Computed values

| Compound | Space group | System | Functional | Remark | Result |
|---|---|---|---|---|---|
| Ti₇AgZn₆O₂₁ | R3, #146 | distant dopant pair | GGA-PBEsol | - | theoretical widest DOS gap near the Fermi level EF 1.998 eV; theoretical HOMO-LUMO energy gap ΔEHL 0.184 eV |
| (001)-oriented Ga₂Os surface | Fddd, #70 | 8.7-Å-thick slab | r²SCAN | - | work function Φ 4.57 eV |
| CaSb₃ | C2/m, #12 | Oᵢ⁰ center, 32-atom supercell, Sb-rich conditions | r2SCAN+D3(BJ)-ATM | doubtful: it includes the strain energy of another functional's geometry | energy of formation -3.04 eV |
| TiSnSrBaO₆ | F-43m, #216 | - | MACE-MPA-0 (machine-learned potential) | - | Debye temperature from elastic wave velocities 547.8 K |
| TaZr₃Y₃N₈ | R-3m, #166 | Ta_Zr⁰ center, 30-atom cell, μi = μi(pure element) | HSE | doubtful: it includes the strain energy of another functional's geometry | energy of formation 1.69 eV |
| nickel monoaluminide (NiAl) | I4₁/amd, #141 | Zn_Al center, 1 of 18 replaced | GGA-PBEsol | - | density of states within about 0.4 eV of the Fermi energy 0.299 states/eV per atom |
| W2RuNi | I4/mmm | (100) surface, 7.6 Å film | r2SCAN+rVV10 | - | surface energy 3.75 J/m2 |
| AuTlS2 | P4/mbm | - | r²SCAN | - | average volume per atom 25.2 Å³/atom |
| Pd5Al2 | C2/c | (001) surface, 3.6 Å film | r2SCAN+SOC | doubtful: it includes the strain energy of another functional's geometry | surface energy 1.68 J/m2 |
| GeHfO3 | R3m | - | SevenNet-0 (machine-learned potential) | - | lowest optical phonon frequency at Γ (imaginary shown as negative) 136.7 cm-1 |
| calcium orthostannate (Ca₂SnO₄) | Pbam, #55 | - | GAM | doubtful: it includes the strain energy of another functional's geometry | ΔEf -2.20 eV per atom |
| Ti₃Se₅ | P-1, #2 | P_Se center (site 3 of 5), 1 of 20 replaced | r²SCAN | - | density of states within about 0.4 eV of the Fermi energy 0.572 states/eV per atom |